| Compound | Symmetry | Theory | Result |
|---|---|---|---|
| Pd₃Pt₄Sn | #51 | r2SCAN | spectral width of the indefinite-permittivity range 0.00 eV; mean imaginary dielectric constant ε₂ due to interband transitions at wavelengths of 800 to 2500 nm 53 |
| Fr5ClF4 | C2/m | r2SCAN+rVV10 | electron effective mass 0.34 m₀ |
| ordered La₃GeSe₁.₅S₀.₅ | #12 | r2SCAN+rVV10 | occupied Ge 4p band center relative to the Fermi level -1.35 eV; Se 4p electron count per atom (filled states) 4.5; occupied Se 4p band center relative to the Fermi level -4.02 eV; S 3p electron count per atom (filled states) 4.6; occupied S 3p band center relative to the Fermi level -4.41 eV |
| double perovskite Sr₂MnTeO₆ | #14 | r2SCAN+U | O 2p electron count per atom (filled states) 5.2; DOS-weighted average of E − E_VBM over occupied O 2p states -3.53 eV |
| Rh4Pt4In | I4/mmm | r2SCAN | compression modulus 239 GPa |
| RbZn₄AsP₂ | #123 | r2SCAN | As 4p electron count per atom (filled states) 4.8; DOS-weighted average of E − E_VBM over occupied As 4p states -3.32 eV; P 3p electron count per atom (filled states) 4.6; DOS-weighted average of E − E_VBM over occupied P 3p states -2.66 eV |
| Ca3Ag2In | Cmmm | r2SCAN | volume-normalised absorption cross-section of a small spherical particle in water over 400–700 nm 36 μm²/μm³; volume-normalised absorption cross-section of a small spherical particle in water over 700–1350 nm 5.8 μm²/μm³ |
| La₂Si₃O₉ | #12 | r2SCAN | energy above the hull (EAH) 72 meV atom⁻¹; cohesive energy (E_coh) 6.71 eV per atom; crystallographic density Dx 5.35 g/cc |
| FrCe(SO4)2 | P-3 | HSE06 | maximum absolute site-projected moment within Ce spheres 0.94 μ_B |
| ordered SrIn₀.₅Ga₂Al₁.₅ | #115 | r2SCAN | optical reflectivity R at 450 nm 64 %; optical reflectivity R at 550 nm 58 %; optical reflectivity R at 633 nm 59 %; optical reflectivity R at 650 nm 58 % |
| BaRuIn2Ga | P4/mmm | r2SCAN | ωp 2.76 eV; rms electron group velocity at EF 3.25 ×10⁵ m/s; interconnect figure of merit ρλ 23.4 ×10⁻¹⁶ Ω m²; lowest plasma frequency ωp 2.50 eV; ωp,max 3.21 eV; figure of merit ρλ along the optimal transport axis 18.3 ×10⁻¹⁶ Ω m² |
| Zr₈Pd₃Ag | #123 | r2SCAN | elastic tensor component C11 200 GPa; elastic tensor component C12 76.5 GPa; elastic tensor component C13 105 GPa; elastic tensor component C33 145 GPa; elastic tensor component C44 65.1 GPa; elastic tensor component C66 43.0 GPa |
| (NH₄)₂Nd₂(CO₃)(C₂O₄)₃·2H₂O | #2 | r2SCAN+rVV10 | elastic tensor component C44 31.3 GPa; elastic tensor component C55 17.9 GPa; elastic tensor component C66 20.7 GPa; elastic tensor component C14 5.0 GPa; elastic tensor component C15 -3.5 GPa; elastic tensor component C16 -5.2 GPa |
| TiO | #187 | r2SCAN+U | D(EF) 0.015 per eV per atom |
| Pb₄SBr₆ | #8 | r2SCAN+rVV10 | Pb 6s electron count per atom (filled states) 2.0; DOS-weighted average of E − E_VBM over occupied Pb 6s states -6.69 eV; Pb 6p electron count per atom (filled states) 1.4; S 3p electron count per atom (filled states) 4.7; DOS-weighted average of E − E_VBM over occupied S 3p states -1.04 eV; Br 4p electron count per atom (filled states) 5.4 |
| PbCuNiF₆ | #15 | r2SCAN+U | E_form -2.2 eV per atom |